Li2WO3(TeO3) (space group P21/c) / r2SCAN meta-GGA / electrons per atom (filled shells, W 5d): 3.1 / band centre from the valence band top (filled shells, W 5d): -4.06 eV / electrons per atom (filled shells, Te 5s): 1.4 / band centre from the valence band top (filled shells, Te 5s): -7.92 eV / electrons per atom (filled shells, Te 5p): 1.9 / band centre from the valence band top (filled shells, Te 5p): -4.04 eV
Ga₅RuSc (space group P4/mmm, #123) / r2SCAN meta-GGA / electrons per atom (filled shells, Ga 4p): 2.0 / band centre from the Fermi level (filled shells, Ga 4p): -3.79 eV
GaFe₈Zr₃ (space group P3m1, #156) / r2SCAN meta-GGA / electrons per atom (filled shells, Ga 4p): 2.6 / band centre from the Fermi level (filled shells, Ga 4p): -3.24 eV
Ca6P2N (space group P21/c) / r2SCAN+rVV10 / electrons per atom (filled shells, P 3p): 4.9 / band centre from the Fermi level (filled shells, P 3p): -2.90 eV / electrons per atom (filled shells, N 2p): 4.9 / band centre from the Fermi level (filled shells, N 2p): -2.74 eV
Ca4Pd3Ga (space group Pmm2) / r2SCAN meta-GGA / electrons per atom (filled shells, Pd 4d): 9.6 / band centre from the Fermi level (filled shells, Pd 4d): -2.82 eV / electrons per atom (filled shells, Ga 4s): 1.6 / band centre from the Fermi level (filled shells, Ga 4s): -6.16 eV / electrons per atom (filled shells, Ga 4p): 2.8 / band centre from the Fermi level (filled shells, Ga 4p): -1.88 eV
Sc2ZrRh5Ge2 (space group P4/mbm) / r2SCAN meta-GGA / electrons per atom (filled shells, Ge 4s): 1.4 / band centre from the Fermi level (filled shells, Ge 4s): -9.98 eV / electrons per atom (filled shells, Ge 4p): 2.8 / band centre from the Fermi level (filled shells, Ge 4p): -4.52 eV
Au4InSb (space group P2/c) / r2SCAN meta-GGA / electrons per atom (filled shells, Au 5d): 9.7 / band centre from the Fermi level (filled shells, Au 5d): -4.62 eV / electrons per atom (filled shells, In 5s): 1.4 / band centre from the Fermi level (filled shells, In 5s): -5.91 eV / electrons per atom (filled shells, In 5p): 2.2 / band centre from the Fermi level (filled shells, In 5p): -3.79 eV
C₆H₄N₂Se (space group P2₁/c, #14) / r2SCAN+rVV10 / electrons per atom (filled shells, C 2p): 2.7 / band centre from the valence band top (filled shells, C 2p): -4.70 eV / electrons per atom (filled shells, H 1s): 0.7 / band centre from the valence band top (filled shells, H 1s): -5.90 eV / electrons per atom (filled shells, N 2p): 3.5 / band centre from the valence band top (filled shells, N 2p): -3.27 eV
TaFeTe₅ (space group Cmcm, #63) / r2SCAN+rVV10 / electrons per atom (filled shells, Te 5p): 4.2 / band centre from the Fermi level (filled shells, Te 5p): -3.08 eV
GaZn₂BaGe (space group I4mm, #107) / r2SCAN meta-GGA / electrons per atom (filled shells, Ba 5p): 6.0 / band centre from the Fermi level (filled shells, Ba 5p): -13.36 eV / electrons per atom (filled shells, Zn 3d): 10 / band centre from the Fermi level (filled shells, Zn 3d): -7.37 eV / electrons per atom (filled shells, Ga 4s): 1.5 / band centre from the Fermi level (filled shells, Ga 4s): -6.22 eV
ZnTiSbP₃O₁₂ (space group R3c, #161) / r2SCAN meta-GGA / electrons per atom (filled shells, Zn 3d): 10 / band centre from the valence band top (filled shells, Zn 3d): -5.65 eV / electrons per atom (filled shells, Ti 3d): 1.9 / band centre from the valence band top (filled shells, Ti 3d): -5.21 eV / electrons per atom (filled shells, Sb 5s): 1.7 / band centre from the valence band top (filled shells, Sb 5s): -5.84 eV
SnPd₂La (space group P6₃/mmc, #194) / r2SCAN meta-GGA / electrons per atom (filled shells, La 5d): 2.0 / band centre from the Fermi level (filled shells, La 5d): -2.53 eV / electrons per atom (filled shells, La 4f): 0.2 / band centre from the Fermi level (filled shells, La 4f): -2.20 eV / electrons per atom (filled shells, Pd 4d): 9.3 / band centre from the Fermi level (filled shells, Pd 4d): -3.22 eV